compound  symmetry  method  result  experiment
C2 Ta1 Ti3  P6$_{3}$/mmc  HSE06  average DOS within approximately ±0.4 eV of the Fermi level 0.459 states/eV per atom  -
α-copper indium diselenide  -  HSE06  calculated minimum direct band gap 0.772 eV  band gap 1.0 eV